Relaxed structures from a DFT study of these cases:
- bulk polar (Pca21) Hf0.5Zr0.5O2; ordered alloy, stress-free
- bulk CsCl-type CoAl; stress-free
- a shorted capacitor of polar (Pca21) Hf0.5Zr0.5O2 (001) between CoAl(110) electrodes; 8 cation planes thick, ordered alloy, CsCl-type CoAl strained to fit the film, abrupt single-domain model

They can include metastable forms, forms that only their symmetry keeps from distorting, and reference structures, such as a clean host or a free molecule. Many lattices were held, and may come from another functional. Learned potentials proposed many of the starting structures, and made any amorphous part.

A periodic stack of film and electrode (40 Al, 40 Co, 24 Hf, 95 O and 24 Zr atoms), relaxed in r2SCAN+rVV10 with its third lattice vector free:
223
Lattice="5.2453 0 0 0.0046 15.1053 0 0.8761 3.5251 31.0235" pbc="T T T"
Hf 5.08 5.051 0.018
Hf 5.123 15.101 0.05
O 3.39 1.01 0.649
O 0.767 1.695 0.636
O 3.409 11.068 0.581
O 0.782 11.741 0.623
O 3.379 6.062 0.676
O 0.792 6.636 0.793
O 4.042 8.672 1.083
O 4.056 3.627 1.172
O 1.414 4.061 1.17
O 1.413 9.136 1.165
O 4.058 13.699 1.19
O 1.42 14.169 1.217
Hf 0.203 2.71 2.489
Zr 2.797 5.07 2.494
Hf 0.192 7.739 2.483
Zr 2.828 10.099 2.457
Hf 0.221 12.755 2.482
Zr 2.83 15.121 2.526
O 4.619 0.977 3.132
O 1.97 1.742 3.131
O 4.611 11.053 3.128
O 1.99 11.813 3.116
O 4.576 6.04 3.172
O 1.948 6.777 3.177
O 3.892 3.669 3.709
O 1.244 4.085 3.72
O 3.891 8.708 3.685
O 1.256 9.126 3.709
O 3.92 13.725 3.725
O 1.269 14.142 3.733
Zr 2.484 2.701 5.022
Hf 5.099 5.045 5.014
Zr 2.481 7.739 5.022
Hf 5.11 10.068 5.001
Zr 2.495 12.763 5.027
Hf 5.119 15.098 5.015
O 3.33 0.95 5.613
O 3.33 5.999 5.645
O 3.338 11.023 5.626
O 0.705 11.794 5.644
O 0.701 1.725 5.652
O 0.704 6.762 5.673
O 4.046 3.658 6.248
O 4.053 8.692 6.246
O 1.4 4.086 6.251
O 1.402 9.125 6.252
O 4.054 13.726 6.256
O 1.408 14.15 6.254
Hf 5.448 2.717 7.529
Zr 2.822 5.057 7.544
Hf 5.453 7.751 7.54
Zr 2.834 10.079 7.546
Hf 5.454 12.775 7.533
Zr 2.829 15.118 7.541
O 1.985 1.763 8.133
O 1.994 11.831 8.128
O 4.613 0.98 8.158
O 4.614 6.017 8.17
O 1.985 6.801 8.152
O 4.618 11.045 8.166
O 3.913 3.665 8.774
O 1.264 4.092 8.78
O 3.918 8.692 8.787
O 1.273 9.132 8.79
O 3.916 13.729 8.777
O 1.272 14.159 8.773
Hf 5.111 15.097 10.041
Zr 2.486 2.711 10.052
Hf 5.107 5.051 10.053
Zr 2.479 7.744 10.079
Hf 5.103 10.065 10.067
Zr 2.491 12.754 10.06
O 3.311 5.978 10.641
O 3.311 10.996 10.634
O 0.681 11.821 10.649
O 3.323 16.052 10.636
O 0.692 1.739 10.664
O 0.685 6.794 10.666
O 4.037 3.659 11.297
O 1.4 4.096 11.303
O 4.033 8.682 11.328
O 1.387 9.139 11.329
O 4.049 13.722 11.301
O 1.394 14.158 11.291
Hf 5.451 2.715 12.535
Zr 2.826 15.112 12.543
Zr 2.837 5.08 12.581
Hf 5.466 7.762 12.59
Zr 2.846 10.075 12.609
Hf 5.465 12.756 12.562
O 2.004 1.786 13.123
O 4.68 5.957 13.1
O 2.038 6.862 13.093
O 4.674 10.978 13.1
O 2.053 11.891 13.058
O 4.634 16.059 13.144
O 3.942 3.624 13.826
O 1.271 4.098 13.823
O 3.921 13.716 13.817
O 1.296 14.192 13.819
O 3.961 8.667 13.876
O 1.306 9.143 13.878
Zr 2.459 2.721 15.026
Hf 5.079 5.047 15.045
Hf 5.071 15.085 15.014
Zr 2.487 7.727 15.116
Hf 5.104 10.092 15.105
Zr 2.464 12.755 15.056
O 3.209 5.834 15.353
O 3.22 10.925 15.424
O 0.582 11.978 15.357
O 0.602 6.853 15.501
O 3.27 16.041 15.56
O 0.64 16.863 15.577
O 3.935 3.599 16.409
O 1.293 4.081 16.372
O 4.023 8.652 16.407
O 1.374 9.186 16.404
O 3.947 13.742 16.367
O 1.286 14.246 16.39
Hf 5.42 2.595 17.443
Zr 2.774 5.088 17.434
Hf 5.422 12.749 17.4
O 2.262 7.057 17.502
Hf 5.504 7.722 17.505
Zr 2.874 10.117 17.532
O 4.884 10.81 17.471
Zr 2.79 15.194 17.491
O 4.689 5.855 17.745
O 2.103 12.03 17.655
O 4.661 15.923 17.953
O 2.043 17.013 17.952
Al 2.886 7.222 19.314
Al 5.49 10.634 19.281
Co 1.818 12.595 19.607
Co 4.441 5.233 19.679
Co 1.861 16.442 19.891
Co 4.483 16.496 19.883
Al 3.145 3.3 19.958
Co 1.851 5.201 20.021
Co 4.488 12.65 20.034
Al 5.777 14.534 19.957
Al 5.776 3.344 20.14
Co 4.302 8.854 20.055
Co 1.681 9.024 20.057
Al 3.147 14.482 20.18
Al 5.712 7.073 20.262
Al 3.093 10.805 20.288
Al 3.132 5.183 21.963
Al 5.745 5.176 22.039
Al 5.765 12.68 21.988
Al 3.14 16.478 21.994
Al 5.762 16.486 21.995
Co 1.833 3.268 22.098
Co 4.43 3.27 22.067
Al 3.089 8.934 22.098
Al 5.709 8.94 22.092
Al 3.132 12.688 22.093
Co 1.808 14.592 22.113
Co 4.468 14.587 22.12
Co 1.825 7.057 22.152
Co 4.391 7.051 22.169
Co 1.775 10.82 22.21
Co 4.448 10.818 22.188
Al 3.123 3.268 24.109
Al 5.747 3.267 24.125
Co 1.81 5.158 24.087
Co 4.43 5.154 24.071
Al 3.133 14.597 24.136
Co 1.82 16.482 24.095
Co 4.44 16.487 24.084
Al 3.115 7.055 24.184
Al 5.74 7.05 24.154
Co 1.802 8.938 24.19
Co 4.431 8.939 24.187
Al 3.121 10.826 24.196
Al 5.743 10.826 24.203
Co 1.808 12.719 24.159
Co 4.447 12.714 24.17
Al 5.75 14.599 24.155
Co 4.41 3.264 26.141
Al 3.114 5.163 26.081
Al 5.749 16.497 26.143
Co 1.826 3.263 26.153
Al 5.736 5.151 26.151
Co 1.797 7.045 26.213
Co 4.442 7.053 26.204
Al 3.126 8.937 26.239
Co 1.789 10.826 26.243
Co 4.463 10.82 26.215
Al 3.13 12.714 26.233
Co 1.825 14.6 26.19
Co 4.43 14.61 26.174
Al 3.128 16.492 26.16
Al 5.748 8.926 26.267
Al 5.742 12.717 26.264
Co 1.888 5.087 28.084
Co 4.298 5.136 28.054
Al 3.163 10.847 28.149
Co 1.829 16.45 28.134
Co 4.435 16.454 28.142
Al 5.705 3.305 28.152
Co 1.804 9.013 28.249
Al 5.727 14.627 28.212
Al 3.129 7.104 28.257
Co 4.488 9.02 28.279
Co 4.436 12.721 28.291
Co 1.8 12.793 28.287
Al 3.149 14.587 28.342
Al 5.733 6.909 28.423
Al 3.107 3.267 28.64
Al 5.779 10.886 28.692
O 1.85 7.526 29.627
O 4.489 7.642 29.703
O 4.537 17.677 29.693
O 1.926 17.458 29.786
O 1.509 11.857 29.95
Hf 5.989 13.575 30.943
Zr 3.366 6.187 30.993
Zr 3.304 11.231 30.999
Zr 3.371 16.301 30.975
